When SrAsH (P21/m) (-0.8% biaxial strain in the (010) plane) is calculated with rVV10+SOC, the calculated minimum direct band gap is 0.528 eV.

When the cesium potassium aluminum chloride Cs2KAlCl6 (Fm-3m) (lattice parameters set to Cs2KScCl6 values) is calculated with HSE06, the calculated minimum direct band gap is 5.713 eV.

When TiZr<sub>3</sub>SSe<sub>7</sub> (P3m1, #156) (+1% (0001) biaxial strain) is calculated with HSE06+D3, the calculated minimum direct band gap is 0.957 eV, the elastic strain energy is 2.189 meV atom⁻¹ and the average in-plane normal stress (+ tensile, − compressive) is 1.374 GPa.

We ran B1WC on CoPS (Pmn2<sub>1</sub>, #31) (under uniaxial strain of +2% in the [100] direction) and found that its calculated minimum direct band gap is 2.059 eV, its elastic strain energy is 4.063 meV atom⁻¹ and its tension-positive uniaxial stress is 5.182 GPa.

When SrAl<sub>2</sub>Se<sub>4</sub> (I422, #97) is calculated with HSE06, the calculated minimum direct band gap is 4.081 eV.

When Al<sub>4</sub>TiSnO<sub>10</sub> (Amm2, #38) is calculated with HSE06, the calculated minimum direct band gap is 5.213 eV.

When Al<sub>2</sub>B<sub>3</sub>N<sub>4</sub>P (Imm2, #44) is calculated with LAK, the calculated minimum direct band gap is 1.763 eV.

When Cu<sub>2</sub>InAlSe<sub>4</sub> (I-42m, #121) is calculated with GW (G0W0 from HSE06), the calculated minimum direct band gap is 1.123 eV.